First-principles data

* gas-phase addition of SiH4 to MoO2Cl2 to form MoO(SiH3)(OH)Cl2: CCSD(T)//ωB97X-D3(BJ) (remark: not checked against measurements) Δ_rH(298 K) 52.4 kJ/mol
* reaction CoCp2* + H* → Co(Cp)* + CpH* on Co/Si-terminated CoSi(100): r2SCAN+rVV10//rev-vdW-DF2 (remark: the same calculation in rev-vdW-DF2 missed its lab check; the energy of spin polarization is rev-vdW-DF2's; may be too high, as its change with spin is borrowed; the path may rise further; only an estimate, as no saddle converged; the slab's lower magnetic state isn't used) activation energy E_a (reference: reactants adsorbed separately) 1.83 eV
* In-Zn-O in the amorphous phase (In:Zn at. ratio 1:3), In atom (bonded to 6 O; 2.98 Å from the defect) at interstitial H (charge -1; as a hydroxyl; nearest metals Zn at 2.2 Å, In at 2.4 Å, Zn at 2.5 Å, In at 2.6 Å and Zn at 2.6 Å): HSE06 on r2SCAN geometries (remark: such values missed their lab check, which had only other elements; a learned potential made the glass; it may ionize in a larger cell; metals trap two of the electrons, and in HSE06 such forms are almost never as stable as charge +1; includes a lasting rearrangement of the glass; the sign means little, as η is near 1) ¹¹⁵In NQCC (C_Q) -82 MHz
* quartz (SiO2) (space group P3221), vacancy–Ge defect pair (VO–GeSi), charge -1, spin 1/2, about C1 symmetry, nucleus: O with 2 Si at 1.60 to 1.66 Å, 3.45 Å from the atom with the most spin: HSE06 (remark: a lower, rearranged state exists) oxygen-17 hyperfine interaction tensor eigenvalue closest to zero -30.9 MHz, intermediate-magnitude principal value of the ¹⁷O hyperfine tensor -31.1 MHz, ¹⁷O principal hyperfine coupling constant (largest in magnitude) -36.9 MHz, A_iso^core(¹⁷O) 0.47 MHz